## zirconium diboride (#191), zinc at the zirconium position, rich limits set by the pure elements or spontaneous vacancies, ignoring other compounds
optB86b-vdW on r²SCAN geometries results
remark: not checked against measurements; may not be converged with the cell's size
solution energy of Zn under Zr-rich conditions, relative to bulk Zn: 4.64 eV
solution energy of Zn under B-rich conditions, relative to bulk Zn: 1.48 eV

## ordered PbZr$_{0.5}$Ti$_{0.5}$O$_3$ (#160), gallium at the titanium position
HSE06 results
remark: a lower state may be missing; a further charge may be stable; not checked against measurements
maximum stable charge state: 3 e

## bromine-modified α-Al$_2$O$_3$(0001) (5.1 O/nm² of the bare surface replaced, each by 2 Br), 1.37 nm² cell
r²SCAN+rVV10 results
remark: a rebuilt layer, which a real surface needn't reach
VBM of the upper half of the slab vs. vacuum: -7.53 eV
CBM of the slab's upper half vs. vacuum: -3.83 eV

## GaN(10-10) slab with a single H adsorbed on every top-layer N and a single NH$_2$ on every top-layer Ga, band of the Hf-N stretch of NH bonded to Ga and Hf (mixed with the Ga-N stretch of NH bonded to Ga and Hf; one mode per cell) at the reacting site after the step N-H* + HfCl4 → N-HfCl3* + HCl, 1.0 nm² cell
rev-vdW-DF2 results
remark: not checked against measurements; the product may have lower forms
infrared band strength per cell for out-of-plane polarisation: 50 km/mol

## gas-phase dissociative ionization e⁻ + ScCl2(NHtBu) → ScCl2 + NHtBu⁺ (rearranged) + 2 e⁻
B2GP-PLYP-D3(BJ)//ωB97X-D3(BJ) results
remark: not checked against measurements
thermochemical reaction threshold ΔE(0 K): 9.32 eV

## a-GaZnO (Ga:Zn = 2:1), O atom (bonded to 3 Ga; 2.88 Å from the defect) at interstitial H (charge -1; as H on metal; nearest metals Ga at 1.6 Å, Ga at 3.3 Å, Ga at 3.4 Å, Ga at 3.5 Å and Ga at 3.5 Å)
HSE06 on r²SCAN geometries results
remark: such values missed their lab check; a learned potential made the glass; usually not the lowest form at this charge
¹⁷O NMR quadrupolar coupling parameter C_Q: 5.54 MHz

## diamond cubic silicon, platinum–tellurium complex ($\mathrm{Pt_{Si}}$–$\mathrm{Te_{Si}}$), charge +1, spin 1/2, about Cs symmetry, nucleus: Si with 3 Si at 2.32 to 2.36 Å and 1 Pt at 2.33 Å, 2.33 Å from the atom with the most spin
DD-PBE0 on HSE06 geometries results
remark: the isotropic part lacks core polarization
isotropic ²⁹Si hyperfine parameter A$_{iso}$: -72.0 MHz
axial component b of the ²⁹Si hyperfine tensor (A∥ = a + 2b): -21.7 MHz

## hexagonal La2O3 (P-3m1), Zn on La's site, charge +1, spin 1, about Cs symmetry, nucleus: La with 7 O at 2.34 to 2.77 Å, 2.76 Å from the atom with the most spin
r²SCAN on HSE06 geometries results
remark: a lower, rearranged state exists
spin-up minus spin-down electron count in the atom's Voronoi cell: -0.011 electrons

## amorphous indium gallium zinc oxide with an atomic ratio of In:Ga:Zn = 2:3:1, Ga atom (bonded to 4 O; 3.36 Å from the defect) at an O vacancy with one H 2.5 Å away (charge -1; as H on metal; the missing O was bonded to 2 Ga and 1 Zn; the metals nearest to the vacant site are Ga at 1.4 Å, Zn at 1.6 Å, Ga at 2.9 Å, Ga at 3.4 Å and Zn at 3.4 Å)
HSE06 on r²SCAN geometries results
remark: such values missed their lab check; a learned potential made the glass; metals trap two of the electrons, and in HSE06 such forms are almost never as stable as charge +1
⁷¹Ga quadrupolar coupling constant C_Q: -18.4 MHz

## bare Mo(110), band of the up-and-down vibration of H bonded to three Mo (mixed with the in-plane vibration of H bonded to three Mo; one mode per cell) at the reacting site before the step NMe2* + H* → HNMe2 (earlier: HNMe2 dissociates at a bond to H), 1.1 nm² cell
PBEsol results
remark: such values missed their lab check in r2SCAN+rVV10
harmonic vibrational wavenumber ν̃: 1196 cm⁻¹

## cobalt disilicide (2 1 0) surface (#225), fluorite-type structure, 15.4 Å slab, relaxed in the 1×1 cell, cut between atomic planes 0.59 Å apart, with Co outermost on one side and Si on the other, on the side cut with Si outermost, for the outermost Si atom
r2SCAN results
remark: r2SCAN probably overstates the clean faces' magnetism
outward displacement from the ideal bulk position: -0.12 Å
in-plane displacement from the bulk position: 0.11 Å
QTAIM atomic charge: 0.28 e
shortest Si-Co interatomic distance: 2.235 Å

## β-Si$_3$N$_4$(0001) surface terminated with 6.0 NH$_2$ and 6.0 NH per nm², band of the wag of NH2 bonded to Hf and Si (the 3rd highest in wavenumber of 3 such; one mode per cell) at the reacting site before the step N-H* + N-HfCl3* → (N)2HfCl2* + HCl (earlier: HfCl4 binds at N-H and loses Cl as HCl), 1.5 nm² cell
PBEsol results
remark: not checked against measurements; less sure, as it couples to atoms that were held; rough, from few k-points
IR band intensity per simulation cell (sum over both field directions parallel to the surface): 150 km/mol

## Al3Sc (Pm-3m), Y on Al's site
r2SCAN results
partial charge on yttrium from Bader analysis: 1.07 e
Y magnetic moment: 0 μB
V$_{rel}$: 20.0 Å3
shortest Y-Al interatomic distance: 2.96 Å
shortest Y-Sc interatomic distance: 3.01 Å

## ordered Ga$_{0.25}$Al$_{0.75}$P (#215), gold at an interstitial site, an ordered alloy
r2SCAN results
net atomic charge of Au from Bader analysis, defect charge state +1: -0.55 e
net atomic charge of Au from Bader analysis, defect charge state 0: -0.35 e
net atomic charge of Au from Bader analysis, defect charge state -1: -0.35 e

## Ta$_2$O$_5$ in the amorphous state, reaction Ta-O + CH3OH → Ta-OCH3 + H-O of one molecule with one Ta-O bond, at one 1.84 Å bond picked as typical, with the attacked Ta bonded to 6 O, and the leaving O to 2 Ta at an angle of 145° to the bond
r²SCAN+rVV10 results
remark: this method missed its lab check on reaction energies; a learned potential made the glass; other bonds change too; the search is unsure in glasses with a metal; the attacked bond doesn't fully break; includes a lasting rearrangement of the glass
reaction free energy (25 °C, 1 bar of each gas): 1.49 eV
reaction free energy (400 °C, 1 bar of each gas): 2.25 eV
reaction free energy (900 °C, 1 bar of each gas): 3.21 eV

## shorted capacitor of wurtzite Al0.67Sc0.33N (0001) on Mo(110) and under Ti-ended TiN(111), 8 cation planes thick, ordered alloy with zigzag chains of the rarer cation, bcc Mo and rock-salt TiN strained to fit the film, abrupt single-domain model, polarized away from the top interface
r²SCAN+rVV10 results
remark: not checked against measurements; the top electrode is strained by up to 5.6%
out-of-plane polarization ratio P$_{mid}$-film/P$_{bulk}$: 104 %

## h-boron nitride (#194), boron-on-nitrogen antisite defect, at the measured lattice, charge -1, spin 1/2, about C3v symmetry, nucleus: N with 3 B at 1.44 to 1.45 Å, 4.08 Å from the atom with the most spin, mean of 3 alike
HSE06 results
¹⁴N HFC principal value A$_{ii}$ (lowest in magnitude): 0.17 MHz
¹⁴N principal hyperfine coupling constant (middle by magnitude): 0.18 MHz
principal ¹⁴N hyperfine coupling constant of largest magnitude: 0.83 MHz
part of the ¹⁴N hyperfine constant a$_{iso}$ due to core-electron spin polarization: -0.14 MHz

## HfO$_2$(-111) (monoclinic), bare then modified, O ⟶ 2 F at 3.1 nm⁻², recoil ejection of HfF from the surface, kick along the outward normal to the group HfF as a whole with ligands that it shared with its neighbours, which has 4 Hf-O, 2 Hf-F and 1 F-Hf bonds to the surface and whose Hf lies 1.78 Å below the highest atom, 1.31 nm² cell at 0 K, one trajectory after a recoil of 16.55 eV, the departing fragment being the kicked atoms with any ligands that hung on them, less any that have broken away
r²SCAN molecular dynamics results
remark: may be off, as the trajectory didn't conserve energy well
total on-site magnetic moment of the departing fragment's atoms at 150.43 fs: 0.00 μB
total on-site magnetic moment of the departing fragment's atoms at 206.83 fs: 0.00 μB
total on-site magnetic moment of the departing fragment's atoms at 281.67 fs: 0.00 μB

## cubic indium oxide, nitrogen at an interstitial site, net spin 1 μB at charge +4 and 0 μB at charge +3, in a metastable form at charge +3
r2SCAN results
remark: the same atoms are lower as another defect; the carrier changes its orbital on the way; one charge would lose its carrier to a band; the host also self-traps holes; such barriers missed their lab check, and real ones can be far lower
classical barrier for hole capture at charge state +3 (configuration-coordinate diagram): 0.61 eV

## gaseous Ga(NEt2)2, name: bis(diethylamido)gallium
G0W0@ωB97X-D3(BJ)//ωB97X-D3(BJ) results
remark: not checked against measurements
ionisation energy of occupied level 1, counted from the highest, degenerate levels grouped: 6.9 eV
ionisation energy of occupied level 2, counted from the highest, degenerate levels grouped: 7.8 eV
ionisation energy of occupied level 3, counted from the highest, degenerate levels grouped: 8.1 eV
ionisation energy of occupied level 4, counted from the highest, degenerate levels grouped: 8.4 eV
ionisation energy of occupied level 5, counted from the highest, degenerate levels grouped: 10.5 eV
ionisation energy of occupied level 6, counted from the highest, degenerate levels grouped: 10.9 eV

## gaseous BrCl, name: bromine monochloride
binary-encounter-Bethe (BEB) theory on G0W0 levels//ωB97X-D3(BJ) results
remark: not checked against measurements
electron energy at the ionization cross section maximum: 65 eV

## m-zirconia, carbon–hafnium complex ($\mathrm{C_{O}}$–$\mathrm{Hf_{Zr}}$), charge +1, spin 1/2, on the O site with 3 Zr at a mean 2.09 Å, about C1 symmetry
DD-PBE0 on HSE06 geometries results
total spin-up minus spin-down population of the C atoms: 0.70 electrons
total spin-up minus spin-down population of the Hf atoms: 0.02 electrons
total spin-up minus spin-down population of the O atoms: 0.22 electrons
total spin-up minus spin-down population of the Zr atoms: 0.07 electrons

## N-modified Cu(110) (11.2 N nm⁻² added to the bare surface), recoil ejection of N from the surface, kick along the outward normal to the N atom, which has 4 N-Cu bonds to the surface and is outermost, 0.72 nm² cell at 0 K
RPBE on r²SCAN geometries results
remark: the same calculation in r2SCAN missed its lab check on differences between elements' cohesive energies
unrelaxed removal energy of neutral N (all atoms fixed): 4.95 eV

## S hopping along the coincidence-site interface of Cu(111) with Si-terminated cubic 3C-SiC(111), matched at 13:9 surface cells, rotated by 13.9°, SiC strained by -1.4% and -1.4%
RPBE results
remark: the same calculation in r2SCAN missed its lab check; an idealized interface
Q ∥ [-101] (incl. any defect formation): 1.89 eV
Q ∥ [1-21] (incl. any defect formation): 1.89 eV

## isolated slab with 8 metal-atom layers built from bulk P21/c Hf$_{0.5}$Zr$_{0.5}$O$_2$ in the (011) orientation, Hf and Zr in alternate planes, with 3 HF taken up on each face per 38 Å² cell
r²SCAN+rVV10 results
remark: not checked against measurements; sensitive to the arrangement of H
average cation Bader charge in cation layer 1 (counted from the surface with the higher vacuum level): 2.72 e
average cation Bader charge in cation layer 2 (counted from the surface with the higher vacuum level): 2.67 e
average cation Bader charge in cation layer 3 (counted from the surface with the higher vacuum level): 2.66 e
average cation Bader charge in cation layer 4 (counted from the surface with the higher vacuum level): 2.66 e
average cation Bader charge in cation layer 5 (counted from the surface with the higher vacuum level): 2.66 e
average cation Bader charge in cation layer 6 (counted from the surface with the higher vacuum level): 2.66 e

## ZB gallium arsenide, nitrogen–vacancy complex ($\mathrm{N_{As}}$–$\mathrm{V_{Ga}}$), in its lowest form at each charge
HSE06 results
(2−/3−) CTL above the VBM: 0.68 eV
rate of change with pressure of E$_T$ − E$_V$ for the (-2/-3) level: -4 meV/GPa
pressure dependence of the (-2/-3) level depth below E$_C$, d(E$_C$ − E$_T$)/dP: 122 meV/GPa

## amorphous InGaZnO4 (cooled at 3 K/ps), O atom (bonded to 1 In, 1 Ga and 1 Zn at 1.82 to 2.20 Å), defect-free, quenched sample 6
HSE06 on r²SCAN geometries results
remark: such values missed their lab check; a learned potential made the glass
¹⁷O NMR quadrupolar coupling parameter C_Q: -2.77 MHz

## amorphous indium gallium zinc oxide with an atomic ratio of In:Ga:Zn = 5:1:6, O atom (bonded to 2 In and 2 Zn; 3.12 Å from the defect) at an O vacancy holding one H (charge -1; as H on metal; the missing O was bonded to 4 Zn; nearest metals Zn at 1.8 Å, Zn at 1.9 Å, Zn at 2.1 Å, Zn at 2.1 Å and Ga at 3.5 Å)
LAK on r²SCAN geometries results
remark: such values missed their lab check; a learned potential made the glass; it may ionize in a larger cell; metals trap two of the electrons, and in HSE06 such forms are almost never as stable as charge +1
¹⁷O NMR quadrupolar coupling parameter C_Q: -1.64 MHz

## one Co atom adsorbed on the Ir(111) slab with an applied equibiaxial tensile strain of 3%
RPBE results
remark: not checked against measurements
hopping barrier along the easiest diffusion direction: 0.312 eV

## (La, Al) co-substituted perovskite BaTiO$_3$ (4 La on Ba sites and 4 Al on Ti sites per 8 formula units), one quasi-random cell, stress-free, space group Cc, pseudocubic axes a ≤ b ≤ c, single domain at 0 K and fixed strain
PBEsol results
remark: the same calculation in r2SCAN+rVV10 missed its lab check; a very soft mode makes the permittivity uncertain along one axis
average static dielectric constant: 81.4
static κ along the a axis: 63.9
b-axis static dielectric constant: 63.9
static k value in the c direction: 117

## fragmentation of adsorbed Al(CH$_3$)$_2$Cl into Al(CH$_3$)Cl and CH$_3$ adspecies on Al-terminated NiAl(100)
harmonic transition-state theory on r²SCAN+rVV10//rev-vdW-DF2 results
remark: the same calculation in rev-vdW-DF2 missed its lab check on barriers; it probably has a faster way to split
log₁₀ of the forward rate constant k$_f$ (s⁻¹) at 200 °C: 12.2
log₁₀ of the forward rate constant k$_f$ (s⁻¹) at 300 °C: 12.2
log₁₀ of the forward rate constant k$_f$ (s⁻¹) at 400 °C: 12.2
log10 of the reverse rate constant in s⁻¹ at 300 °C, per site at unit coverages: 7.9
log10 of the reaction probability per gas-surface collision at 300 °C: 0.0

## Ge(100)-(2×1), with one H on each dimer atom, etch step (*Ge)Ge(OH)3 + HF(g) → *GeH + GeF(OH)3(g) (HF breaking the last Ge-Ge back bond; once the site has reacted with 2 H2O), 1.28 nm² cell
r²SCAN+rVV10 results
remark: this method missed its lab check on barriers
activation energy E$_a$ with respect to the adsorbed reactant state: 1.87 eV
transition-state energy relative to the separated reactants: 1.24 eV